Computed values

According to rVV10, Nb5Se2 (space group I4/mmm) has a density of states N(E) averaged over approximately E$_F$ ± 0.4 eV of 0.764 states/eV per atom.

At the mBEEF level, a neutral interstitial O atom in In$_5$Bi (space group R32, no. 155) (periodic cell with 24 atoms) (remark: doubtful: the cells may differ in a second way, such as a distortion that only some of them made, so their differences needn't come from the stated change) shows a density of states N(E) averaged over approximately E$_F$ ± 0.4 eV of 0.443 states/eV per atom.